Calculated properties

1. non-crystalline Ga-Zn oxide of metal composition Ga:Zn = 2:1, O atom (neighbours Ga at 1.83 Å (which has 4 O), Ga at 1.84 Å (3 O), Zn at 2.07 Å (5 O); 3.01 Å from the defect) at an O vacancy (charge +1; the missing O was bonded to 3 Ga; nearest metals Ga at 1.8 Å, Ga at 1.8 Å, Ga at 2.6 Å, Ga at 3.5 Å and Ga at 3.5 Å): HSE06 on r²SCAN geometries (remark: a learned potential made the glass; this form is never the stable one in HSE06) s-orbital spin population in the atom's PAW sphere 0.006 electrons, n<sub>p</sub>↑ − n<sub>p</sub>↓ within the atomic PAW sphere 0.051 electrons
2. clean Si-Co-Si trilayer-terminated CoSi<sub>2</sub>(111), surface Si atom (bonded to 3 Co and 2 Si, and to Cl and Mo of the adsorbate; 0.1 Å above the adsorbate-free surface's top heavy atom) beside reacted MoCl5 (split into Cl3Mo (on Co and Si), Cl (on Co and Si) and Cl (on Si)), adsorbed at an areal density of 0.91/nm²: RPBE ΔSCF on r²SCAN+rVV10 geometries (remark: its lab check passed, but had no case like this; other products may be lower) Si 2p3/2 core-electron binding energy (CEBE) from E<sub>F</sub> on a scale anchored to one measured line 99.74 eV, Si 2p3/2 binding energy shift relative to the substrate peak 0.25 eV
3. amorphous InGaZnO4 of low density (4.75 g/cm³), O atom (of a hydroxyl; neighbours Zn at 2.05 Å (which has 4 O), In at 2.10 Å (5 O), Zn at 2.10 Å (4 O); H at 1.042 Å; 1.04 Å from the defect) at interstitial H (charge +1; as a hydroxyl; nearest metals Zn at 2.5 Å, In at 2.6 Å, Ga at 2.6 Å, Zn at 2.6 Å and Zn at 2.8 Å), 1 eV broadening, energy scale calibrated to ZnO's measured peak: r²SCAN with half a core hole (remark: not checked against measurements; a learned potential made the glass; includes a lasting rearrangement of the glass) O K-edge absorption cross section at the 1st of 3 peaks 0.61 Mb, oxygen K-edge photoabsorption cross section at peak 2 of 3 0.82 Mb, oxygen K-edge X-ray absorption cross section at peak 3 of 3 1.59 Mb
4. O dangling bond (backed by one Si) near the interface of SiO2 on Si0.75Ge0.25(001) strained to Si, 5.3 Å into the amorphous SiO2 from interface 1, total charge 0, reaction: O-H + H′2 → O-H′ + HH′: HISS (remark: one path at one site in one model; the products have a lower arrangement; the same calculation in HSE06 missed its lab check) reverse barrier 3.10 eV
5. SnF<sub>4</sub> surface with (001) orientation, ligand transfer F* + SiHCl(CH3)2 → Cl* + SiHF(CH3)2, which hands Cl to a top Sn atom (originally bonded to 6 F), A = 1.65 nm² per surface cell: r²SCAN+rVV10 length of the newly formed Cl-Sn bond in the product 2.27 angstrom
6. gaseous AlMe2(AsH3), name: (arsine)dimethylaluminium: binary-encounter-Bethe (BEB) theory on Hartree-Fock orbitals with an ωB97M-V threshold (remark: not checked against measurements) total electron-impact ionization cross section at 50 eV 15.0 Å², total electron-impact ionization cross section at 70 eV 15.0 Å², total electron-impact ionization cross section at 100 eV 14.0 Å², total electron-impact ionization cross section at 200 eV 10.4 Å², total electron-impact ionization cross section at 500 eV 5.82 Å², total electron-impact ionization cross section at 1000 eV 3.45 Å²
7. fcc Cu, Re at a substitutional site: PBEsol (remark: this method missed its lab check) relaxation volume ΔV<sub>rel</sub> 4.4 Å3, formation energy sensitivity to equibiaxial tensile strain in the (111) plane, ∂E<sub>form</sub>/∂ε -59 meV/%, ∂E<sub>form</sub>/∂ε for [100] uniaxial loading with free lateral relaxation, tensile strain positive -8 meV/%
8. bare TiN(100) versus amorphous Si3N4 with 4.3 NH2 and 4.3 NH per nm², initial uptake of (2,4-dimethylpentadienyl)(ethylcyclopentadienyl)ruthenium after the inhibitor acetic acid (100 Pa; a layer with a one-molecule gap in each cell wherever it stays), precursor at 10 Pa: transition-state theory on r²SCAN+rVV10 (no better than guessing on published processes) (remark: this method missed its lab check on sticking probabilities; first steps on ideal surfaces, not a film's selectivity; one patch of a glass that a learned potential made; the slab has a lower form; this approach missed its lab check on selectivity; uptake on Si3N4 is rough; uptake on TiN(100) is rough) orders of magnitude in uptake-rate ratio, TiN(100) over Si<sub>3</sub>N<sub>4</sub>, at 150 °C 0.3, orders of magnitude in uptake-rate ratio, TiN(100) over Si<sub>3</sub>N<sub>4</sub>, at 250 °C 0.3, orders of magnitude in uptake-rate ratio, TiN(100) over Si<sub>3</sub>N<sub>4</sub>, at 350 °C 0.1